Q: What does r2SCAN give for alpha-quartz GeO2 (P3121) (remark: doubtful)?
A: The orientationally averaged effective hole mass (harmonic average) is 5.043 mₑ.

Q: What does r2SCAN give for Hf2Ag2ZnF14 (C2/m) (at a pressure of 7.5 GPa) (remark: doubtful)?
A: The orientationally averaged effective hole mass (harmonic average) is 2.226 mₑ.

Q: What does PBEsol give for KGaGeO4 (I-4) (-2% strain applied along the [110] axis) (remark: doubtful)?
A: The orientationally averaged effective hole mass (harmonic average) is 4.137 mₑ.

Q: What does r2SCAN give for double perovskite NaLa2TaO6 (ε_biax = +2.4% in the (100) plane, all other strains zero)?
A: The orientationally averaged effective hole mass (harmonic average) is 3.212 mₑ, the energy difference ΔE with respect to the unstrained lattice is 11.62 meV atom⁻¹ and the avg. in-plane stress (+ = tension) is 5.566 GPa.

Q: What does r²SCAN+D3(BJ) give for C14H18Br2N2Pd (P-1) (remark: doubtful)?
A: The orientationally averaged effective hole mass (harmonic average) is 4.619 mₑ.

Q: What does PBEsol give for Cs2Ba2STe2 (C2/m)?
A: The orientationally averaged effective hole mass (harmonic average) is 0.521 mₑ.

Q: What does r2SCAN give for AgBC4P4 (P-43m) (remark: doubtful)?
A: The orientationally averaged effective hole mass (harmonic average) is 2.209 mₑ.

Q: What does AK13 give for PbHg2S2Se (C2)?
A: The orientationally averaged effective hole mass (harmonic average) is 0.878 mₑ.

Task: estimate the WC result for AgAlSTe (I212121).
Answer: orientationally averaged effective hole mass (harmonic average) 0.475 mₑ

Task: estimate the r2SCAN result for MgPb3S3Se (R3m).
Answer: orientationally averaged effective hole mass (harmonic average) 0.212 mₑ

Task: estimate the optB88-vdW result for Y2Zr2O7 (C2/m) (remark: doubtful).
Answer: orientationally averaged effective hole mass (harmonic average) 1.758 mₑ

Task: estimate the HSE06 result for C12H30I4N2 (C2/m) (at a pressure of 3 GPa) (remark: doubtful).
Answer: orientationally averaged effective hole mass (harmonic average) 2.853 mₑ

Q: What does r²SCAN+D3(BJ) give for C6H2B2Cl2O4 (P-1) (at a pressure of 6 GPa) (remark: doubtful)?
A: The orientationally averaged effective hole mass (harmonic average) is 1.144 mₑ.

Task: estimate the mBJ result for Al5P2AsSb2 (Imm2).
Answer: orientationally averaged effective hole mass (harmonic average) 0.311 mₑ

Q: What does rVV10 give for C6H4BrNO3 (P21/c) (at 3 GPa) (remark: doubtful)?
A: The orientationally averaged effective hole mass (harmonic average) is 0.992 mₑ.

Q: What does r2SCAN give for SbNO (I212121) (-4.5% uniaxial strain along [001])?
A: The orientationally averaged effective hole mass (harmonic average) is 2.750 mₑ, the energy difference ΔE with respect to the unstrained lattice is 1.885 meV atom⁻¹ and the σ (uniaxial, tension positive) is -0.666 GPa.